First-principles data

Calculations on Ga5P2AsSb2 [R3m] with MACE-MPA-0 (machine-learned potential) yield a heat of formation of -0.25 eV/atom.
Calculations on Pb₃S₂Se [Cmcm] with HSE06 hybrid DFT (remark: doubtful: it includes the strain energy of another functional's geometry) yield a heat of formation of -0.56 eV/atom.
With TM, we obtain for KAgAsCl₆ [C2] a heat of formation of -0.90 eV/atom.
Calculations on La₃Zr₂N₄ [P3̄m1] with HSE06 hybrid DFT (remark: doubtful: it includes the strain energy of another functional's geometry) yield a heat of formation of -1.39 eV/atom.
Calculations on V₂MoFe [Fm3̄m] with HSE06 hybrid DFT yield a heat of formation of 0.14 eV/atom.
With SevenNet-l3i5 (machine-learned potential), we obtain for SrLaAg₂Sn₂ [P3̄m1] a heat of formation of -0.58 eV/atom.
Calculations on NbVN [P31m] with vdW-DF-cx (remark: doubtful: it includes the strain energy of another functional's geometry) yield a heat of formation of -1.19 eV/atom.
With MACE-MPA-0 (machine-learned potential), we obtain for Pt₂PdSn [P4/mmm] a heat of formation of -0.44 eV/atom.
With r2SCAN meta-GGA, we obtain for NbHf₅C₆ [P3̄m1] a heat of formation of -1.08 eV/atom.
With PBEsol+D3(BJ), we obtain for K3Li3P2 [R-3m] a heat of formation of -0.46 eV/atom.
Calculations on BaMgZrSe₄ [P4/nbm] with r2SCAN meta-GGA yield a heat of formation of -1.70 eV/atom.
Calculations on CsRbCdZn2O4 [Cm] with DFT-LDA yield a heat of formation of -1.60 eV/atom.